Formula, Space group, System, Method, Remark, DOS within ~0.4 eV of E_F [states/eV per atom]
tetragonal ordered Hf0.75Zr0.25N, No. 123, "B replacing N (B_N) (next to 2 Hf and 4 Zr), substituted fraction x = 1/16", DFT-PBEsol, -, 0.285
cubic Rh2CdSn, No. 225, "neutral Cd vacancy (V_Cd), cell size N_atoms = 32", WC, doubtful, 0.410
B2 ScAg, Pm-3m, "Zr substituting for Sc, 1 in 16", DFT-PBE, -, 1.043
A15 Mo3Ge, No. 223, -, DFT (LDA), -, 0.515
monoclinic PtNi3Si4, No. 6, "Co replacing Ni (Co_Ni) (site 2 of 3), -1.2% biaxial strain in the (010) plane (indexed on the ordered cell), 16.7% Co doping", DFT-PBE, -, 0.285
rhombohedral Ta2W2Mo, No. 160, "Ag replacing Mo (Ag_Mo), substituted fraction x = 1/7", DFT-PBEsol, -, 0.583
hexagonal MgZrInC, No. 187, -, DFT-PBEsol, -, 0.293
hexagonal MoNbSe4, No. 187, -, DFT (LDA), -, 0.399
trigonal Ta2NbC3, No. 164, "neutral Nb on the Ta site (Nb_Ta), cell size N_atoms = 24", DFT-PBE, -, 0.325
monoclinic TiW3Ge8, No. 6, -, PW91, -, 0.328
monoclinic HfZr4CN4, No. 8, -, DFT-PBE, -, 0.292
monoclinic WCrSi4, No. 12, -, DFT-PBE, -, 0.172